Simulation summary

[LDA] TaHf2Se4Te2 [#156], uniaxial [1-100] strain of +1%: density of states within about 0.2 eV of the Fermi level = 0.397 states/eV per atom
[HSE12] Al2CoFe [#225], 15 GPa: density of states within about 0.2 eV of the Fermi level = 0.213 states/eV per atom, mean Fermi velocity = 8.814 10⁵ m/s
[Stillinger-Weber (force field)] ordered Cd0.125Hg0.5Zn0.375S [#156]: volume = 22.9 Å³ per atom
[PET-OMAD-S (machine-learned potential)] W4ZrSc [#216], -1.5% isotropic strain within the (111) plane: lowest optical phonon at the zone centre (negative if imaginary) = 138.4 cm⁻¹
[r²SCAN] GeSi5 [Cmc21]: lattice constant a = 3.855 Å, lattice constant b = 10.77 Å, lattice constant c = 12.73 Å, density = 2.676 g/cm³, mean distance to the nearest neighbour = 2.354 Å
[r2SCAN+D3(BJ)] InGaSe2 [P3m1], at 1.5 GPa: lowest optical phonon at the zone centre (negative if imaginary) = 23.84 cm⁻¹
[PBEsol] MgHgS2 [P3m1]: computed band gap = 0.55 eV
[PBEsol] ordered Zn0.2Hg0.8S0.8Te0.2 [#82]: formation energy = -0.29 eV per atom
[TM] NaCu2VSe4 [P-42m]: volume = 26.3 Å³ per atom
[PBEsol] KCsTe [#129]: volume = 45.2 Å³ per atom
[PBEsol] ordered Al0.5Ga0.5P0.375As0.5Sb0.125 [#6]: hole mass (harmonic mean over directions) = 0.225 m_e, shear modulus (Hill average) = 41.80 GPa, Young's modulus (Hill average) = 105.2 GPa, highest zone-centre vibration of the computed cell = 431.6 cm⁻¹, energy of mixing from Ga8P3As4Sb and Al8P3As4Sb in the Pm structure = 4.035 meV/atom, Poisson's ratio (Hill average) = 0.259
[HSE06] Ni3Ru3WMo2Nb3 [#2]: density of states within about 0.4 eV of the Fermi level = 0.577 states/eV per atom, energy of mixing from NbMoRuNi and NbWRuNi in the Pmmm structure = -1.722 meV/atom
[optB88-vdW] IrCoNb10 [#12]: density of states within about 0.4 eV of the Fermi level = 0.927 states/eV per atom
[HSE06] YMg5 [#65], +2.4% [001]/[100] shear strain: lowest optical phonon at the zone centre (negative if imaginary) = 136.9 cm⁻¹
[PET-MAD-S 1.6 (machine-learned potential)] KIF2 [#194] (remark: without LO-TO splitting): highest zone-center phonon = 483 cm⁻¹
[HSE06+D3(BJ)] CaH2S2 [#164]: computed smallest direct gap = 5.042 eV
[PBEsol] CaTiSb2 [R3m]: density of states within about 0.2 eV of the Fermi level = 0.446 states/eV per atom, mean Fermi velocity = 3.950 10⁵ m/s
[r2SCAN+SOC] AlZn2BaSi [#42]: density of states within about 0.4 eV of the Fermi level = 0.312 states/eV per atom
[LDA] α-PbO, -1.5% isotropic strain within the (110) plane (remark: without LO-TO splitting): highest zone-center phonon = 446 cm⁻¹
[LDA] ordered Ga0.8Al0.2N [#160] (remark: doubtful: it includes the strain energy of another functional's geometry): formation energy = -0.98 eV per atom
[PET-OMAD-S (machine-learned potential)] AgRh2Y3 [#123], +1.5% isotropic strain within the (001) plane: lowest optical phonon at the zone centre (negative if imaginary) = 55.19 cm⁻¹
[PBEsol] ScB2C2 [I4/mcm]: volume = 8.9 Å³ per atom
[PET-OMAD-S (machine-learned potential)] GaInZnS4 [#82]: bulk modulus = 41 GPa
[r²SCAN] AgLaSi [#109], +2.4% isotropic strain within the (001) plane: lattice constant a = 4.427 Å, lattice constant c = 15.00 Å, density = 6.212 g/cm³, mean distance to the nearest neighbour = 2.786 Å, shortest distance from La to its first shell of neighbours = 3.308 Å, longest distance from La to its first shell of neighbours = 3.386 Å
[PBEsol] CdRuMg2 [#44]: phonon-limited resistivity at 300 K = 17.8 μΩ cm
[r²SCAN] cubic V3Si, uniaxial [110] strain of -2%: density = 5.895 g/cm³, mean distance to the nearest neighbour = 2.375 Å, shortest distance from Si to its first shell of neighbours = 2.600 Å, longest distance from Si to its first shell of neighbours = 2.625 Å, mean transverse strain = 0.794 %; vs experiment: unstrained V3Si (cubic, Pm-3n): density = 5.74 g/cm³ (theoretical density)
[PBEsol] Lu3LaS4TeSe [#1]: formation energy = -1.89 eV per atom
[r2SCAN+SOC] BaAgZnGa2 [I-4m2]: computed band gap = 0.00 eV
[WC] Hf4Nb4NiPd3 [I4mm] (remark: doubtful: it includes the strain energy of another functional's geometry): formation energy = -0.38 eV per atom
[BLYP] Ag3CrTe4 [#215]: density of states within about 0.2 eV of the Fermi level = 0.514 states/eV per atom, spin polarisation near the Fermi level = 43.65 %, largest spin moment on one atom = 2.050 μB
[PBEsol] Li2SiTeO6 [#146]: hole mass (harmonic mean over directions) = 3.090 m_e, shear modulus (Hill average) = 42.11 GPa, Young's modulus (Hill average) = 109.6 GPa, elastic constant C11 = 298.8 GPa, elastic constant C12 = 108.7 GPa
[r2SCAN+D3(BJ)] TiZrGeS6 [#156]: electron effective mass = 0.47 electron masses